First-principles data

* wurtzite ZnO (P63mc), vacancy of O next to a vacancy of O, charge +1, spin 1/2, about C1 symmetry, nucleus: Zn with 3 O at 1.93 Å, 3.3 Å from the atom with the most spin: HSE06 hybrid DFT (remark: this charge is never the stable one; the isotropic part lacks core polarization) a<sub>iso</sub>(⁶⁷Zn) 65.8 MHz, ⁶⁷Zn dipolar hyperfine coupling T (A∥ = a<sub>iso</sub> + 2T) 5.63 MHz
* gaseous SiH2(iBu), name: dihydrido(isobutyl)silicon: binary-encounter-Bethe (BEB) theory on Hartree-Fock orbitals with an ωB97M-V threshold (remark: not checked against measurements) total cross section for ionization by electron impact at 8 eV 0.0442 Å², total cross section for ionization by electron impact at 10 eV 0.420 Å², total cross section for ionization by electron impact at 12 eV 0.784 Å², total cross section for ionization by electron impact at 15 eV 2.15 Å², total cross section for ionization by electron impact at 20 eV 5.49 Å², total cross section for ionization by electron impact at 30 eV 10.4 Å²
* clean (0001) facet of Ru, reaction [C4H10O3P]* + MoCl5 → Cl* + [C4H10O3P]MoCl4* at a full inhibitor layer of butylphosphonic acid (bound by BuPO3H2 → PC4H10O3* + ½ H2; 5.7 per nm²), less one molecule per cell,, simulation cell cross-section 1.57 nm²: optB88-vdW//r2SCAN+rVV10 (remark: not checked against measurements; includes a rearrangement of the surface; other bonds change too; the reference layer relaxed to a lower form) reaction energy from the separated reactants to the adsorbed products -3.06 eV
* gas-phase abstraction Pt(MeCp)(CH3)3 + H → Pt(MeCp)(CH2)(CH3)2 + H2: ωB97M-V//ωB97X-D3(BJ) (remark: this method missed its lab check on transition metals' reaction enthalpies) ΔH<sub>rxn</sub> at 298 K -13.8 kJ mol⁻¹, ΔG<sub>rxn</sub> (100 °C, 1 bar) -21.9 kJ mol⁻¹, ΔG<sub>rxn</sub> (200 °C, 1 bar) -24.6 kJ mol⁻¹, ΔG<sub>rxn</sub> (300 °C, 1 bar) -27.4 kJ mol⁻¹, ΔG<sub>rxn</sub> (400 °C, 1 bar) -30.4 kJ mol⁻¹